First-principles data

Compound  Symmetry  Case  Functional  Mean atomic volume [Å³/atom]
Mg3ZnO4  Pmm2  biaxially strained by +3% in the (001) plane  DFT-PBEsol  11.4